- orthorhombic InAuRhY (space group Pmmm): DFT (PBEsol) (remark: without LO-TO splitting) highest zone-center phonon frequency 185 cm⁻¹
- LiYPtSn (space group F-43m): DFT (PBEsol) (remark: doubtful) mean electron effective mass 1.16 electron masses
- tetragonal InZnY2 (space group P4/mmm), -1.2% uniaxial strain parallel to [001]: DFT (r2SCAN) volume 24.4 Å³ per atom
- tetragonal PdFeP (space group P4/nmm): hybrid DFT (HSE06) (remark: doubtful) elastic constant C11 187.2 GPa, elastic constant C12 119.5 GPa, elastic constant C13 84.00 GPa, elastic constant C33 243.0 GPa, elastic constant C44 28.94 GPa
- tetragonal ZnRb2GeSe4 (space group I-42m), (100) plane strained biaxially by -1%: hybrid DFT (HSE06) calculated smallest direct gap 3.071 eV
- rhombohedral In2Sc3Y2N7 (space group R3m): DFT (r2SCAN) lowest optical phonon at the zone centre (negative if imaginary) 64.76 cm⁻¹
- rhombohedral CuGePS (space group R3m): PET-OMAD-S (machine-learned potential) bulk modulus 85 GPa
- tetragonal Bi2ZnMgLi2 (space group P-4m2), constrained to the Li2MgZnSb2 lattice: hybrid DFT (HSE06) mean distance to the nearest neighbour 2.803 Å, mean distance from the Bi site to its 8 nearest neighbours 2.814 Å
- tetragonal Si5C3Ge2 (space group I-4m2), (001) plane strained biaxially by +0.8%: HISS density of states within about 0.2 eV of the Fermi level 0.063 states/eV per atom, mean in-plane stress, positive in tension 2.533 GPa
- tetragonal NiWTa2 (space group P4/mmm): EAM (force field) (remark: without LO-TO splitting) highest zone-center phonon frequency 213 cm⁻¹
- CsYTe2 (space group P-3m1): DFT (r2SCAN) hole mass (harmonic mean over directions) 0.380 m_e
- Ta2Al (space group P63/mmc): DFT (PBEsol) lowest optical phonon at the zone centre (negative if imaginary) 24.52 cm⁻¹
- TiIrPtAu (space group Pmmm), on the lattice of TiIrPtNi: hybrid DFT (HSE06) calculated band gap 0.00 eV
- InAlPAs (space group P3m1), -3% uniaxial strain along [1-100]: GFN1-xTB (tight binding) volume 23.2 Å³ per atom
- cubic Ge5SiN8 (space group F-43m): PET-OMat-S (machine-learned potential) bulk modulus 220 GPa
- Cu2ZnGeTe3S (space group Cm), +3.6% uniaxial strain along [010], other dimensions held: hybrid DFT (HSE06) calculated smallest direct gap 0.487 eV
- Ag3SbTe3 (space group R3c): DFT (PBEsol) volume 27.3 Å³ per atom
- cubic SnNiLuLi (space group F-43m): DFT (PBEsol) lowest optical phonon at the zone centre (negative if imaginary) 148.8 cm⁻¹, birefringence (extraordinary less ordinary index) 0.000
- rhombohedral Ga2NP (space group R3m), (0001) plane strained biaxially by -1.5%: DFT (PBEsol) energy relative to the unstrained cell 5.257 meV/atom, mean in-plane stress, positive in tension -3.710 GPa
- rhombohedral PbCsSb (space group R3m): DFT (PBEsol) volume 41.8 Å³ per atom
- monoclinic La3Sr3P3TeSe2 (space group Cm): MS0 (remark: doubtful) mean electron effective mass 0.41 electron masses
- trigonal Cd3STe2 (space group P-3m1): hybrid DFT (HSE06) calculated band gap 0.00 eV
- InGa3Al2Sb6 (space group Pmm2): HSE12 calculated band gap 1.13 eV
- orthorhombic Ga4AsP3 (space group Amm2): PET-OMat-S+D3(BJ) (machine-learned potential) volume 22.0 Å³ per atom
- orthorhombic AlGa2N3 (space group Imm2), (001) plane strained biaxially by +2%: DFT (PBEsol) energy relative to the unstrained cell 6.796 meV/atom, mean in-plane stress, positive in tension 4.856 GPa
- tetragonal Zn4SeSPo2 (space group I-4): DFT (PBEsol) bulk modulus 55 GPa
- monoclinic TiB (titanium monoboride) (space group P21/m): r²SCAN+SOC density of states within about 0.4 eV of the Fermi level 0.516 states/eV per atom
- cubic TiLi3NaS4 (space group P-43m): DFT (PBEsol) (remark: doubtful) mean electron effective mass 1.73 electron masses
- wolframite-type scandium orthotantalate: SevenNet-0 (machine-learned potential) lowest optical phonon at the zone centre (negative if imaginary) 97.74 cm⁻¹
- NaIn3P2Se2 (space group P-4m2): DFT (PBEsol) elastic Debye temperature 172.9 K
- monoclinic NiV (space group P21/m), +1.6% [010] uniaxial strain, lateral dimensions fixed: hybrid DFT (HSE06) (remark: without LO-TO splitting) highest zone-center phonon frequency 291 cm⁻¹
- rhombohedral Zn3AuCd2 (space group R-3m): DFT (PBEsol) bulk modulus 95 GPa